Compound  Space group  Method  Result
MgAl3SbO8  R-3m  r2SCAN  theoretical lowest direct bandgap 2.04 eV
WMoN4  No. 187  HSE06  theoretical band gap Eg 1.50 eV